First-principles data

With r2SCAN molecular dynamics, we obtain for the recoil ejection of Cu from the surface of initially bare Cu(111), then modified (added Cl: 9.1 per nm²) (kick along the outward normal to the Cu atom, which has 9 Cu-Cu and 3 Cu-Cl bonds to the surface and lies 1.60 Å below the highest atom, 0.66 nm² cell at 0 K) (remark: not checked against measurements) an outward kinetic energy of escaped copper (estimated, 7.485 eV recoil) of 0.49 eV and an outward kinetic energy of escaped copper (estimated, 8.385 eV recoil) of 1.61 eV.